Calculated properties

At the r²SCAN level, the random-alloy phase of Ni1−xRhx (x = 0.254) (space group No. 225) shows a mean nearest-neighbour Ni–Ni distance of 2.52 Å, an average Ni–Rh bond length of 2.55 Å and a mean nearest-neighbour Rh–Rh distance of 2.61 Å. According to r2SCAN+rVV10, the random-alloy phase of PtxIr1−xS2 (x = 0.857) (space group No. 164) has an average Pt–S bond length of 2.39 Å and an average Ir–S bond length of 2.37 Å. According to r2SCAN+rVV10, the random-alloy phase of CdxMg1−xSe (x = 0.25) (space group No. 186) has an average Cd–Se bond length of 2.64 Å and an average Mg–Se bond length of 2.57 Å. At the r²SCAN level, the random-alloy phase of TixHf1−xSi (x = 0.75) (space group No. 62) shows an average Ti–Si bond length of 2.64 Å and an average Hf–Si bond length of 2.69 Å. According to r²SCAN, the random-alloy phase of AgGaxRh1−xO2 (x = 0.733) (space group No. 166) has an average Ga–O bond length of 2.00 Å and an average Rh–O bond length of 2.04 Å. According to r²SCAN, a random alloy of Ca3Ge0.762Sn0.238O (space group Pm-3m) has an average Ca–Ge bond length of 3.34 Å and an average Ca–Sn bond length of 3.37 Å. At the r²SCAN level, a random alloy of Ti0.25Lu0.75B2 (space group P6/mmm) shows an average Ti–B bond length of 2.53 Å and an average Lu–B bond length of 2.58 Å. According to r²SCAN, the random-alloy phase of SrxCa1−xWO4 (x = 0.1) (space group No. 88) has an average Sr–O bond length of 2.54 Å and an average Ca–O bond length of 2.46 Å. At the r²SCAN level, a random alloy of Sc0.5V0.5Ni2Sn (space group Fm-3m) shows an average Sc–Ni bond length of 2.75 Å and an average V–Ni bond length of 2.56 Å. According to r²SCAN, the random-alloy phase of AlxRh1−xP (x = 0.867) (space group No. 216) has an average Al–P bond length of 2.37 Å and an average Rh–P bond length of 2.28 Å. At the r²SCAN level, the random-alloy phase of Ti2Ga0.75Sn0.25C (space group No. 194) shows an average Ti–Ga bond length of 2.85 Å, an average Ti–Sn bond length of 2.89 Å, a mean nearest-neighbour Ga–Ga distance of 3.06 Å, an average Ga–Sn bond length of 3.12 Å and a mean nearest-neighbour Sn–Sn distance of 3.20 Å. At the r²SCAN level, the random-alloy phase of Ir1−xAux (x = 0.254) (space group No. 225) shows a mean nearest-neighbour Ir–Ir distance of 2.74 Å, an average Ir–Au bond length of 2.81 Å and a mean nearest-neighbour Au–Au distance of 2.79 Å. At the r²SCAN level, the random-alloy phase of SrxBa1−xNbO3 (x = 0.5) (space group No. 221) shows an average Sr–O bond length of 2.86 Å and an average Ba–O bond length of 2.90 Å. At the r²SCAN level, the random-alloy phase of FePd1−xNix (x = 0.5) (space group No. 123) shows an average Fe–Pd bond length of 2.63 Å, an average Fe–Ni bond length of 2.57 Å, a mean nearest-neighbour Pd–Pd distance of 2.67 Å, an average Pd–Ni bond length of 2.61 Å and a mean nearest-neighbour Ni–Ni distance of 2.57 Å. At the r2SCAN+U level, the random-alloy phase of MgxMn1−xV2O4 (x = 0.25) (space group No. 88) shows an average Mg–O bond length of 1.98 Å and an average Mn–O bond length of 2.03 Å. According to r²SCAN, the random-alloy phase of LaLuxSc1−xO3 (x = 0.625) (space group No. 62) has an average Lu–O bond length of 2.20 Å and an average Sc–O bond length of 2.13 Å. At the r²SCAN level, the random-alloy phase of NiAl1−xGax (x = 0.767) (space group No. 221) shows an average Ni–Al bond length of 2.49 Å and an average Ni–Ga bond length of 2.49 Å. At the r2SCAN+rVV10 level, the random-alloy phase of As2S0.75Se2.25 (space group No. 14) shows an average As–S bond length of 2.29 Å and an average As–Se bond length of 2.42 Å. According to r²SCAN, the random-alloy phase of AlxB1−xAs (x = 0.969) (space group No. 216) has an average Al–As bond length of 2.46 Å and an average B–As bond length of 2.17 Å. At the r²SCAN level, the random-alloy phase of (HfxZr1−x)2CuSb3 (x = 0.25) (space group No. 115) shows an average Hf–Cu bond length of 2.98 Å, an average Hf–Sb bond length of 2.97 Å, an average Zr–Cu bond length of 3.00 Å and an average Zr–Sb bond length of 2.98 Å. According to r2SCAN+rVV10, the random-alloy phase of Cu2ZnGeTe3.917S0.083 (space group No. 82) has an average Cu–Te bond length of 2.55 Å, an average Cu–S bond length of 2.29 Å, an average Zn–Te bond length of 2.62 Å, an average Zn–S bond length of 2.37 Å, an average Ge–Te bond length of 2.63 Å and an average Ge–S bond length of 2.35 Å. According to r2SCAN+U, the random-alloy phase of LaVxY1−xO3 (x = 0.25) (space group No. 14) has an average V–O bond length of 2.08 Å and an average Y–O bond length of 2.25 Å. At the r²SCAN level, a random alloy of CoAl0.233Ga0.767 (space group Pm-3m) shows an average Co–Al bond length of 2.47 Å and an average Co–Ga bond length of 2.47 Å. At the r2SCAN+rVV10 level, the random-alloy phase of CdxZn1−xSe (x = 0.371) (space group No. 216) shows an average Cd–Se bond length of 2.62 Å and an average Zn–Se bond length of 2.46 Å. At the r²SCAN level, the random-alloy phase of Nb2Al0.25In0.75C (space group No. 194) shows an average Nb–Al bond length of 2.98 Å, an average Nb–In bond length of 3.01 Å, a mean nearest-neighbour Al–Al distance of 3.10 Å, an average Al–In bond length of 3.15 Å and a mean nearest-neighbour In–In distance of 3.18 Å. According to r²SCAN, the random-alloy phase of ScxY1−xVO4 (x = 0.5) (space group No. 141) has an average Sc–O bond length of 2.27 Å and an average Y–O bond length of 2.35 Å. According to r²SCAN, the random-alloy phase of Ni2.25Cu0.75Pt (space group No. 221) has a mean nearest-neighbour Ni–Ni distance of 2.57 Å, an average Ni–Cu bond length of 2.59 Å, an average Ni–Pt bond length of 2.57 Å, a mean nearest-neighbour Cu–Cu distance of 2.58 Å and an average Cu–Pt bond length of 2.58 Å. According to r2SCAN+rVV10, the random-alloy phase of CdxZn1−xSnAs2 (x = 0.1) (space group No. 122) has an average Cd–As bond length of 2.61 Å and an average Zn–As bond length of 2.46 Å. According to r²SCAN, the random-alloy phase of NbxAl1−xB2 (x = 0.75) (space group No. 191) has an average Nb–B bond length of 2.44 Å and an average Al–B bond length of 2.41 Å. At the r²SCAN level, the random-alloy phase of Nb3In0.5Bi0.5 (space group No. 223) shows an average Nb–In bond length of 2.97 Å and an average Nb–Bi bond length of 3.00 Å. According to r²SCAN, the random-alloy phase of IrAs1.5P1.5 (space group No. 204) has an average Ir–As bond length of 2.44 Å, an average Ir–P bond length of 2.37 Å, a mean nearest-neighbour As–As distance of 2.47 Å, an average As–P bond length of 2.41 Å and a mean nearest-neighbour P–P distance of 2.36 Å. At the r²SCAN level, the random-alloy phase of (InxGa1−x)2O3 (x = 0.896) (space group No. 167) shows an average In–O bond length of 2.19 Å and an average Ga–O bond length of 2.06 Å.